With r2SCAN+rVV10, we obtain for a surface Zr atom (bonded to 6 O, and to N of the adsorbate; 1.5 Å below the adsorbate-free surface's top heavy atom) beside the adsorbed product of the step O-Zr(C5H5)(NMe2)2* + H2O → O-Zr(C5H5)(NMe2)(OH)* + HNMe2 (earlier: ZrCp(NMe2)3 binds at O-H and loses NMe2 as HNMe2) on hydroxylated monoclinic ZrO2(-111), with 4.5 bridging OH per nm² (coverage 0.75 per nm²) (remark: the product may have lower forms) a minimum Zr–O bond length of 2.08 angstrom, a maximum Zr–O bond length of 2.31 angstrom and a substrate–adsorbate bond distance d(Zr–N) of 2.48 angstrom.